Simulation summary

At the r²SCAN+rVV10 level, a free-standing (-111) film of 4 cation layers cut from monoclinic (P21/c) HfO2 (bare) (remark: not checked against measurements) shows a surface stress component parallel to the 6.69 Å lattice vector (positive = tensile) of 3.92 N/m, an in-plane surface stress normal to the 6.69 Å lattice vector (positive = tensile) of 2.43 N/m and an absolute value of the shear surface stress τ_xy with x parallel to the 6.69 Å lattice vector of 0.10 N/m.